Relaxed structures from a DFT study of C on Si's site near the interface of SiO2 on the polar faces of 4H-SiC (model 3)

They can include metastable forms and reference structures, such as a clean host or a free molecule. Learned potentials proposed many of the starting structures, and made any amorphous part.

A periodic cell (C183H16O124Si237, charge +2), relaxed in HSE06:
560
Lattice="10.6704 11.089 0 -11.524 11.089 0 -0.2774 0.1456 26.3739" pbc="T T T"
C 4.11 4.488 0.617
C 3.271 7.477 0.595
C 3.694 15.586 0.6
C 2.841 18.581 0.597
C -0.972 3.013 0.746
C 5.505 9.639 0.689
C -5.595 9.651 0.688
C -3.494 11.879 0.677
C 7.601 11.874 0.685
C -6.501 12.615 0.716
C 4.6 12.614 0.707
C -1.397 14.102 0.738
C -4.398 14.85 0.69
C 6.712 14.856 0.682
C 0.032 0.056 0.762
C 1.951 2.184 0.764
C 1.147 5.22 0.76
C -1.806 5.969 0.808
C -4.789 6.714 0.77
C 6.306 6.706 0.773
C 0.329 8.172 0.804
C -2.589 8.976 0.828
C 8.509 8.979 0.82
C -8.692 10.415 0.844
C 2.411 10.41 0.841
C -0.391 11.141 0.757
C 1.527 13.271 0.753
C 0.725 16.31 0.752
C -2.231 17.058 0.797
C -0.097 19.263 0.803
Si 3.284 13.842 1.236
Si -2.251 4.244 1.335
Si 2.859 5.737 1.274
Si -6.091 7.946 1.306
Si 5.006 7.936 1.31
Si -6.917 10.887 1.293
Si 4.185 10.883 1.286
Si -1.755 12.353 1.282
Si 9.339 12.354 1.286
Si -4.791 13.114 1.319
Si 6.308 13.118 1.314
Si -7.817 13.838 1.251
Si 0.297 14.587 1.343
Si -2.68 15.332 1.324
Si -5.684 16.067 1.311
Si 5.419 16.072 1.304
Si 2.437 16.832 1.265
Si 0.721 3.498 1.352
Si -0.111 6.457 1.38
Si -3.074 7.205 1.363
Si 2.026 8.657 1.377
Si -0.872 9.446 1.417
Si -3.925 10.184 1.371
Si 7.171 10.18 1.375
Si -0.535 17.546 1.373
Si -3.5 18.293 1.351
Si 1.597 19.752 1.384
Si -1.299 20.536 1.415
Si -9.905 11.635 1.634
Si 1.196 11.633 1.628
C 0.742 3.499 3.244
C -2.247 4.238 3.228
C 2.88 5.73 3.186
C -3.086 7.216 3.246
C -6.092 7.944 3.205
C 5.004 7.941 3.205
C -3.934 10.163 3.246
C 7.163 10.163 3.247
C -6.933 10.889 3.209
C 4.165 10.888 3.202
C -1.797 12.364 3.207
C 9.298 12.366 3.211
C -4.799 13.109 3.208
C 6.297 13.113 3.205
C -7.806 13.85 3.177
C 3.293 13.852 3.166
C 0.318 14.588 3.235
C -2.672 15.326 3.219
C -5.67 16.068 3.201
C 5.429 16.071 3.197
C 2.456 16.821 3.18
C -3.51 18.307 3.235
C -0.103 6.46 3.263
C 2.036 8.666 3.266
C -0.924 9.426 3.294
C -0.526 17.55 3.257
C 1.61 19.758 3.271
C -1.35 20.517 3.292
C -9.914 11.634 3.425
C 1.185 11.632 3.419
Si 2.454 4.002 3.831
Si -3.527 5.475 3.843
Si 4.579 6.216 3.83
Si 6.719 8.433 3.847
Si 5.87 11.388 3.847
Si -3.087 13.598 3.836
Si 8.007 13.599 3.841
Si -6.09 14.344 3.819
Si 5.005 14.347 3.818
Si 2.03 15.093 3.826
Si -3.949 16.565 3.832
Si 4.154 17.307 3.832
Si 0.306 1.794 3.912
Si -0.538 4.737 3.867
Si 1.606 6.945 3.872
Si -1.376 7.697 3.886
Si -4.379 8.434 3.853
Si -7.358 9.171 3.866
Si 3.738 9.17 3.861
Si 0.764 9.886 3.947
Si -2.222 10.653 3.877
Si 8.876 10.654 3.876
Si -5.226 11.386 3.85
Si -8.183 12.137 3.89
Si 2.915 12.139 3.885
Si -0.118 12.883 3.908
Si -0.96 15.826 3.858
Si 1.182 18.035 3.871
Si -1.8 18.787 3.878
Si 0.338 20.976 3.95
C 2.459 4.002 5.738
C -3.524 5.477 5.742
C 4.585 6.218 5.728
C 6.72 8.43 5.741
C -5.226 11.384 5.747
C 5.869 11.385 5.742
C -3.088 13.602 5.737
C 8.006 13.603 5.742
C -6.082 14.346 5.721
C 5.012 14.348 5.721
C 2.034 15.093 5.732
C -3.943 16.567 5.728
C 4.158 17.311 5.733
C 0.317 1.79 5.795
C -0.529 4.741 5.764
C 1.607 6.952 5.767
C -1.382 7.696 5.778
C -4.38 8.43 5.75
C -7.359 9.177 5.764
C 3.735 9.175 5.757
C 0.757 9.901 5.823
C -2.233 10.647 5.772
C 8.867 10.651 5.77
C -8.197 12.135 5.778
C 2.899 12.136 5.773
C -0.108 12.878 5.79
C -0.95 15.831 5.753
C 1.185 18.045 5.766
C -1.803 18.788 5.769
C 0.333 20.994 5.826
Si -4.8 13.111 6.344
Si 6.291 13.113 6.346
Si -2.657 15.334 6.347
Si -5.653 16.076 6.332
Si 5.434 16.076 6.348
Si 0.754 3.516 6.383
Si -2.238 4.244 6.359
Si 2.885 5.724 6.364
Si -0.099 6.466 6.388
Si -3.094 7.202 6.37
Si -6.085 7.94 6.375
Si 5.012 7.939 6.359
Si 2.037 8.671 6.406
Si -0.958 9.415 6.414
Si -3.945 10.149 6.375
Si 7.153 10.151 6.363
Si -6.927 10.896 6.385
Si 4.167 10.895 6.379
Si -9.915 11.645 6.404
Si 1.182 11.642 6.403
Si -1.812 12.374 6.381
Si 9.282 12.377 6.384
Si -7.783 13.863 6.36
Si 3.312 13.865 6.365
Si 0.332 14.605 6.38
Si 2.46 16.813 6.372
Si -0.52 17.556 6.382
Si -3.514 18.292 6.355
Si 1.614 19.762 6.411
Si -1.382 20.507 6.409
C -2.23 4.249 8.248
C -4.801 13.109 8.231
C 6.287 13.11 8.232
C -7.788 13.864 8.248
C 3.303 13.862 8.249
C -2.644 15.34 8.23
C -5.648 16.08 8.219
C 5.43 16.079 8.239
C -3.504 18.298 8.24
C 0.76 3.516 8.283
C 2.884 5.726 8.26
C -0.093 6.475 8.285
C -3.088 7.205 8.258
C -6.091 7.942 8.271
C 5.011 7.937 8.251
C -9.061 8.683 8.306
C 2.03 8.673 8.3
C -0.956 9.417 8.31
C -3.947 10.142 8.27
C 7.155 10.144 8.254
C -6.938 10.899 8.274
C 4.157 10.89 8.265
C 1.177 11.64 8.302
C -9.919 11.651 8.307
C -1.807 12.368 8.259
C 9.286 12.376 8.266
C 0.338 14.603 8.272
C 2.455 16.818 8.266
C -0.513 17.569 8.274
C -1.378 20.515 8.303
Si 4.171 4.496 8.841
Si 6.317 6.721 8.842
Si -4.355 14.843 8.815
Si 6.719 14.844 8.83
Si -0.111 0.064 8.925
Si 2.042 2.29 8.909
Si -0.954 3.008 8.877
Si 1.179 5.242 8.899
Si -1.805 5.981 8.879
Si -4.795 6.717 8.87
Si 3.309 7.445 8.899
Si 0.326 8.195 8.947
Si -2.66 8.917 8.925
Si 8.444 8.921 8.906
Si -5.661 9.667 8.899
Si 5.443 9.662 8.872
Si -8.64 10.41 8.922
Si 2.454 10.397 8.918
Si -0.536 11.145 8.929
Si -3.513 11.871 8.859
Si 7.574 11.875 8.852
Si -6.515 12.629 8.861
Si 4.569 12.624 8.865
Si 1.612 13.369 8.915
Si -1.371 14.091 8.864
Si 3.72 15.579 8.883
Si 0.755 16.329 8.907
Si -2.218 17.072 8.866
Si 2.878 18.53 8.922
Si -0.096 19.288 8.938
C -3.952 3.756 10.696
C -3.52 11.862 10.734
C 7.563 11.863 10.727
C -1.367 14.078 10.744
C -4.342 14.846 10.679
C -7.34 15.591 10.731
C -5.192 17.818 10.72
C -0.12 0.08 10.841
C -0.95 3.002 10.776
C 1.189 5.247 10.816
C -1.788 5.984 10.769
C -4.791 6.726 10.751
C 3.308 7.436 10.819
C -2.655 8.909 10.844
C -5.678 9.677 10.798
C 5.441 9.652 10.76
C -8.652 10.426 10.829
C 2.449 10.386 10.822
C -0.544 11.148 10.842
C -6.522 12.638 10.761
C 4.553 12.617 10.75
C -9.467 13.398 10.844
C 1.615 13.368 10.825
C 3.707 15.578 10.777
C 0.749 16.331 10.809
C -2.198 17.079 10.752
C 2.866 18.528 10.835
C -3.068 20.005 10.821
C 0.33 8.2 10.877
C -0.09 19.307 10.861
Si -2.242 4.254 11.301
Si -5.241 4.994 11.296
Si -4.785 13.121 11.271
Si 6.274 13.111 11.269
Si -2.622 15.34 11.287
Si -5.607 16.089 11.258
Si 0.741 3.53 11.405
Si 2.915 5.7 11.367
Si -3.087 7.164 11.438
Si -6.087 7.935 11.396
Si 5.036 7.924 11.363
Si 7.149 10.141 11.37
Si -3.955 10.15 11.393
Si -6.95 10.927 11.429
Si 4.164 10.884 11.387
Si 1.176 11.637 11.435
Si -9.929 11.666 11.436
Si -1.853 12.383 11.419
Si 9.219 12.383 11.411
Si -7.736 13.904 11.38
Si 0.316 14.602 11.404
Si -3.487 18.258 11.411
Si -0.099 6.472 11.46
Si -9.051 8.704 11.485
Si 2.044 8.674 11.501
Si -0.958 9.436 11.515
Si 3.324 13.865 11.46
Si 2.439 16.794 11.472
Si -0.508 17.571 11.453
Si -1.377 20.532 11.493
C -2.256 4.257 13.123
C -4.795 13.109 13.084
C 6.249 13.085 13.08
C -2.581 15.352 13.108
C -5.586 16.105 13.07
C 5.393 16.093 13.112
C 5.035 7.878 13.24
C 7.124 10.108 13.249
C 0.559 3.515 13.332
C -6.092 7.923 13.271
C -3.982 10.136 13.269
C 4.178 10.862 13.277
C 1.179 11.649 13.319
C -9.958 11.73 13.336
C -1.908 12.394 13.348
C 9.121 12.384 13.344
C 0.292 14.602 13.286
C -3.476 18.215 13.339
C 2.972 5.527 13.351
C -0.084 6.456 13.387
C -3.088 7.115 13.369
C -9.021 8.746 13.42
C -6.972 11.001 13.351
C 3.354 13.866 13.441
C -7.701 14.075 13.449
C 2.428 16.775 13.435
C -0.48 17.587 13.375
C 2.084 8.63 13.461
C -0.954 9.456 13.479
C -1.373 20.564 13.452
C 2.881 4.093 13.671
Si 0.148 1.763 13.813
Si 4.729 6.139 13.813
Si -4.374 8.375 13.844
Si 6.75 8.352 13.82
Si 5.88 11.419 13.769
Si -5.215 11.464 13.792
Si -0.179 12.876 13.837
Si -3.209 13.76 13.838
Si 7.792 13.75 13.847
Si -3.922 16.383 13.848
Si -0.695 4.778 13.903
Si -3.614 5.279 13.874
Si 2.924 12.103 13.911
Si 5.183 14.399 13.867
Si -5.782 14.459 13.856
Si -0.986 15.854 13.883
Si 4.184 17.256 13.862
Si 1.635 6.868 14.046
Si -1.397 7.689 14.016
Si 3.852 9.136 13.963
Si -7.261 9.216 13.978
Si -10.303 9.995 14.027
Si 8.754 10.646 13.971
Si -2.331 10.672 13.996
Si -8.264 12.269 13.991
Si 1.961 15.003 14.037
Si 1.224 18.099 14.032
Si -1.796 18.783 13.996
Si 0.804 9.96 14.072
O 1.744 3.689 14.236
C 6.691 14.825 15.093
C -4.311 14.866 15.081
O 4.856 5.918 15.428
O 6.721 8.247 15.443
O -5.079 11.695 15.402
O 6.05 11.652 15.384
O -0.327 12.949 15.447
O -0.022 1.893 15.456
O -0.923 4.748 15.547
O -6.24 5.964 15.467
H -1.4 7.638 15.498
O -4.407 8.274 15.466
O 2.994 11.92 15.53
O -1.305 15.925 15.511
H -1.824 18.768 15.478
O 4.239 9.106 15.588
O -6.881 9.197 15.606
O -2.651 10.69 15.626
O 8.485 10.681 15.621
O -8.424 12.208 15.646
O 1.687 6.922 15.693
O -10.12 10.211 15.687
O 1.021 10.218 15.709
O 1.63 14.715 15.666
O 1.351 18.31 15.665
H 6.667 14.815 16.177
H -4.309 14.855 16.164
Si 7.123 11.08 16.442
Si 5.567 8.72 16.474
Si -5.555 8.77 16.492
Si -3.987 11.125 16.453
Si 0.597 13.727 16.513
Si -9.269 11.226 16.625
Si 1.973 11.242 16.583
Si 0.098 2.027 16.98
Si 4.786 6.003 17.039
Si -0.662 4.788 17.127
Si -6.385 6.065 17.064
Si -0.995 15.972 17.099
Si 1.846 6.448 17.24
Si 1.442 17.859 17.219
O 6.312 9.931 17.257
O -4.802 9.974 17.27
O 1.281 12.519 17.325
O 0.835 5.211 17.46
O 3.271 5.78 17.487
O 5.258 7.492 17.473
O -5.896 7.554 17.496
O 7.577 12.234 17.474
O -3.597 12.309 17.453
O -0.407 14.519 17.5
O 0.176 16.967 17.485
O 2.754 16.976 17.477
O -10.363 12.141 17.565
O -0.666 3.197 17.674
O -5.92 15.91 17.747
O 2.739 10.503 17.782
O -8.374 10.63 17.796
O 5.088 15.966 17.782
O -1.668 5.704 17.965
O -2.175 16.576 18.032
O 1.629 7.558 18.383
O 1.407 18.965 18.396
O 6.608 14.245 18.928
Si -3.881 12.742 18.962
Si 7.189 12.741 18.953
O -4.424 14.26 19.037
Si -5.74 15.182 19.186
Si 5.286 15.159 19.167
Si 2.609 10.496 19.395
Si -8.494 10.551 19.426
Si -1.881 17.367 19.448
O -0.994 18.744 19.408
Si -1.507 6.319 19.484
O -0.656 7.696 19.537
O 4.039 14.206 19.552
O -7.009 14.263 19.605
Si 0.896 8.14 19.724
O -4.973 11.766 19.665
O 6.122 11.758 19.667
Si 0.499 19.317 19.709
O 1.21 9.731 19.75
O -9.92 9.845 19.808
O -2.485 12.626 19.766
O 8.582 12.705 19.783
O -7.246 9.627 19.887
O 3.867 9.592 19.877
O -2.988 6.634 19.986
O 2.629 11.986 20.046
O -8.442 12.054 20.038
O -3.333 17.802 19.98
O -5.139 5.151 20.337
O -0.721 5.158 20.311
O -5.515 16.325 20.296
O -1.113 16.29 20.391
O -5.264 7.812 20.528
O 5.896 7.874 20.502
Si -7.638 13.283 20.748
Si 3.406 13.252 20.717
Si -4.373 6.495 20.801
Si -4.727 17.653 20.767
Si -6.322 8.931 21.03
Si 4.795 8.933 21.028
O 1.383 7.576 21.164
O 0.94 18.734 21.16
Si -5.216 11.681 21.276
Si 5.851 11.695 21.282
Si -2.427 12.72 21.373
Si 8.625 12.791 21.4
O -6.471 12.621 21.649
O 4.591 12.63 21.628
O -5.488 10.148 21.712
O 5.589 10.168 21.73
O -8.57 14.149 21.73
O 2.506 14.165 21.689
O -1.665 3.198 21.821
Si -0.732 4.509 21.799
O -2.024 14.208 21.784
Si -1.151 15.553 21.829
O 3.82 8.145 22.031
O -7.31 8.182 22.048
O -1.391 11.666 22.004
O 9.684 11.755 22.018
O -3.894 12.313 21.955
O 7.163 12.357 21.958
O 2.847 5.695 22.093
O 2.378 16.816 22.089
Si 2.499 7.264 22.301
O -4.389 17.47 22.338
Si 2.037 18.388 22.305
O 0.721 4.168 22.376
O -4.003 6.304 22.365
O 0.299 15.246 22.437
Si 2.321 4.257 22.609
Si 1.9 15.355 22.6
O -1.438 5.597 22.738
O -1.91 16.537 22.833
O -2.307 9.565 23.283
O 8.736 9.662 23.283
Si -2.841 5.946 23.423
Si -3.279 17.081 23.435
Si -1.587 11.006 23.459
Si 9.491 11.081 23.47
O 2.044 7.578 23.857
O 1.584 18.709 23.861
O -0.121 11.024 24.132
O -11.233 11.056 24.132
O 2.695 4.178 24.196
O 2.335 15.264 24.172
O -2.51 7.221 24.331
O -2.81 18.378 24.257
Si -3.043 8.712 24.443
Si -3.445 19.823 24.433
O -3.238 4.797 24.458
O -4.65 8.668 24.525
O -2.516 11.853 24.459
O 8.585 11.955 24.472
O -3.857 16.083 24.534
O 6.478 8.583 24.556
O -6.279 15.135 24.64
O 4.899 15.31 24.607
O -7.144 9.13 24.702
O 3.986 9.073 24.696
O -5.175 11.148 24.693
O 5.981 11.057 24.675
O 6.614 13.476 24.692
O -4.296 13.552 24.67
O 4.083 6.369 24.773
O 3.629 17.515 24.765
Si 3.903 4.788 25.119
Si 3.184 7.703 25.06
Si -7.94 7.752 25.059
Si 3.505 15.93 25.102
Si 5.403 9.64 25.212
Si -5.724 9.704 25.206
Si -3.932 12.089 25.196
Si 7.148 12.067 25.209
Si -4.782 14.965 25.214
Si 6.348 14.956 25.2
Si -10.706 11.493 25.585
Si 0.398 11.482 25.579
O 1.362 1.972 25.738
O 0.936 13.053 25.728
O -2.539 9.379 25.816
O 8.557 9.414 25.811
O -9.361 10.558 25.811
O 1.746 10.553 25.808
H -1.215 3.185 26.023
H 0.813 5.357 26.036
H -5.046 6.867 26.049
H -6.774 12.744 25.992
H 4.333 12.741 25.983
H -1.64 14.268 26.014
H 0.39 16.448 26.028
H -2.056 6.133 26.093
H 6.048 6.85 26.053
H 0.048 8.329 26.081
H -2.476 17.223 26.082
H -0.373 19.423 26.08
